Simulation summary

DFT (r2SCAN) predicts that a neutral missing O atom in Ge2 Hf1 O6 (C2/c, no. 15) (O-rich limit) has a formation enthalpy of 3.33 eV.

DFT (r2SCAN) predicts that a neutral missing O atom in Mg2 O8 Sr1 V2 (I41cd, no. 110) (O-rich limit) has a formation enthalpy of 5.30 eV.

r2SCAN+rVV10 gives a neutral missing Te atom in Ag2 Hg1 Sn1 Te4 (I-42m, no. 121) (Te-rich limit) a formation enthalpy of 1.40 eV.

DFT (r2SCAN) gives a neutral missing N atom in Ca3 Ga1 N3 (P63/m, no. 176) (N-rich limit) a formation enthalpy of 1.89 eV.

DFT (r2SCAN) gives a neutral missing S atom in Ag2 S1 Te1 (Cmc21, no. 36) (S-rich limit) a formation enthalpy of 0.34 eV.

DFT (r2SCAN) gives a neutral N vacancy in ZnTiN2 (R-3m) (N-rich) a formation enthalpy of 1.69 eV.

DFT (r2SCAN) gives a neutral Ba vacancy in Ba3Pt8Tl (R3m) (Ba-rich) a formation enthalpy of 2.30 eV.

DFT (r2SCAN) predicts that a neutral C vacancy in Hf3TiC4 (R-3m) (C-rich) has a formation enthalpy of 0.99 eV.

r2SCAN+U predicts that a neutral missing O atom in chromium uranate (Pbcn, no. 60) (O-rich limit) has a formation enthalpy of 5.13 eV.

DFT (r2SCAN) gives a neutral missing O atom in Cl2 Er1 O3 Rb1 Se1 (P21/c, no. 14) (O-rich limit) a formation enthalpy of 3.08 eV.

DFT (r2SCAN) predicts that a neutral missing N atom in N4 Nb1 Zr4 (I4/m, no. 87) (N-rich limit) has a formation enthalpy of 3.85 eV.

DFT (r2SCAN) gives a neutral missing Rh atom in Rh3 Ti4 (I4/mmm, no. 139) (Rh-rich limit) a formation enthalpy of 1.87 eV.

DFT (r2SCAN) predicts that a neutral missing Cd atom in Cd1 S3 Zn2 (Cc, no. 9) (Cd-rich limit) has a formation enthalpy of 4.23 eV.

r2SCAN+U gives a neutral Cr vacancy in LaCu3Cr4O12 (Im-3) (Cr-rich) a formation enthalpy of 7.92 eV.

DFT (r2SCAN) predicts that a neutral missing O atom in double perovskite Ca2MnReO6 (O-rich limit) has a formation enthalpy of 4.80 eV.

r2SCAN+rVV10 predicts that a neutral Cu vacancy in Rb2CuTaTe4 (Fddd) (Cu-rich) has a formation enthalpy of 1.03 eV.

r2SCAN+U predicts that a neutral missing O atom in huntite-type PrFe3(BO3)4 (O-rich limit) has a formation enthalpy of 3.94 eV.

r2SCAN+rVV10 gives a neutral Ag vacancy in Ag2TeS3 (Cc) (Ag-rich) a formation enthalpy of 0.95 eV.

DFT (r2SCAN) predicts that a neutral O vacancy in Cu6InO8 (Fm-3m) (O-rich) has a formation enthalpy of 2.42 eV.

DFT (r2SCAN) gives a neutral missing Mn atom in L10 MnPd (P4/mmm, no. 123) (Mn-rich limit) a formation enthalpy of 1.51 eV.

DFT (r2SCAN) predicts that a neutral missing Pd atom in Pd5 Pt5 Ti2 (C2/m, no. 12) (Pd-rich limit) has a formation enthalpy of 1.23 eV.

r2SCAN+U predicts that a neutral missing O atom in perovskite GdTiO3 (O-rich limit) has a formation enthalpy of 6.70 eV.

DFT (r2SCAN) predicts that a neutral O vacancy in Ba7MgMn4Fe4O24 (Cm) (O-rich) has a formation enthalpy of 0.48 eV.

r2SCAN+rVV10 gives a neutral missing Ba atom in Ba2 Ge1 Pd2 (Fdd2, no. 43) (Ba-rich limit) a formation enthalpy of 1.87 eV.

DFT (r2SCAN) predicts that a neutral missing O atom in Ir2 La1 O6 (P-31m, no. 162) (O-rich limit) has a formation enthalpy of 3.23 eV.

DFT (r2SCAN) predicts that a neutral missing Al atom in Al1 Er2 Te1 (Cmcm, no. 63) (Al-rich limit) has a formation enthalpy of 2.54 eV.

DFT (r2SCAN) predicts that a neutral Ag vacancy in Ag2HgGeSe2S2 (Pc) (Ag-rich) has a formation enthalpy of 0.76 eV.

DFT (r2SCAN) predicts that a neutral missing Ga atom in Ga2 Mg2 N4 Sr1 (Cm, no. 8) (Ga-rich limit) has a formation enthalpy of 6.15 eV.

r2SCAN+U predicts that a neutral missing O atom in Mo1 O3 Y1 (Pnma, no. 62) (O-rich limit) has a formation enthalpy of 5.72 eV.

r2SCAN+rVV10 predicts that a neutral missing Ga atom in Al1 Cu2 Ga1 S2 Se2 (C2, no. 5) (Ga-rich limit) has a formation enthalpy of 3.08 eV.

DFT (r2SCAN) predicts that a neutral missing O atom in Fe11 O24 Ti5 (P1, no. 1) (O-rich limit) has a formation enthalpy of 4.39 eV.

r2SCAN+rVV10 gives a neutral missing Zr atom in Te6 Tl2 Zr3 (C2/m, no. 12) (Zr-rich limit) a formation enthalpy of 1.92 eV.